DFT (PBE) gives Pb4Te3Se [Pm-3m] a density ρ of 7.842 g/cm³, a mean NN distance of 3.245 angstrom, a unit-cell parameter a of 6.489 angstrom, an avg. distance from Te to its 6 NNs of 3.245 angstrom and an avg. distance from Se to its 6 NNs of 3.245 angstrom.